potassium beryllium telluride K2BeTe2 [Ibam]
functional: r²SCAN
E_form: -0.98 eV/atom

Al2O2ClF [P-1]
functional: r2SCAN+rVV10
E_form: -3.12 eV/atom

Cs2MnGaH6 [P-3m1]
functional: r²SCAN
E_form: -0.19 eV/atom

LiBH4 [Pmn21]
functional: r²SCAN
E_form: -0.36 eV/atom
lab value: LiBH4 (Pnma): formation enthalpy -184 kJ/mol (298 K)

thallium cadmium vanadium oxide TlCdVO4 [R3]
functional: r²SCAN
E_form: -1.85 eV/atom

Cs2TlF5 [Cmcm]
functional: r²SCAN
E_form: -2.54 eV/atom

manganese sulfide MnS [P-3m1]
functional: GGA-PBE
E_form: -0.60 eV/atom
lab value: MnS (α, Fm-3m): formation enthalpy -51.2 kcal/mol (298 K)

radium zinc phosphide Ra2ZnP2 [Ibam]
functional: r2SCAN+rVV10
E_form: -0.98 eV/atom

titanium nickel aluminum silicide Ti3Ni3AlSi2 [P-62m]
functional: r²SCAN
E_form: -0.74 eV/atom

Lu-Rh-Pt-Sn compound Lu3RhPt2Sn3 [P-62m]
functional: r²SCAN
E_form: -1.10 eV/atom

PaSb2 [P4/nmm]
functional: r²SCAN
E_form: -0.63 eV/atom

rubidium niobium bromide RbNbBr6 [C2/c]
functional: GGA-PBE
E_form: -1.14 eV/atom

potassium mercury antimonide KHgSb [P63/mmc]
functional: HSE
E_form: -0.44 eV/atom

sodium copper oxide Na3Cu2O4 [P21/c]
functional: r²SCAN
E_form: -1.22 eV/atom

vanadium bromide VBr4 [P2/m]
functional: r2SCAN+rVV10
E_form: -0.93 eV/atom

sodium palladium fluoride NaPdF6 [R-3]
functional: r²SCAN
E_form: -1.71 eV/atom